| crystal | system | functional | net unpaired spin inside the atomic Voronoi polyhedron [electrons] | net s-electron spin within the atom's projector augmented-wave sphere [electrons] | local p-channel spin population (PAW-sphere projection) [electrons] |
|---|---|---|---|---|---|
| c-Si | C on a lattice site next to a H interstitial defect, charge 0, spin 1/2, about C3v symmetry, nucleus: Si with 4 Si at 2.35 to 2.36 Å, 5.68 Å from the atom with the most spin, mean of 3 alike | HSE | 0.021 | 0.003 | 0.007 |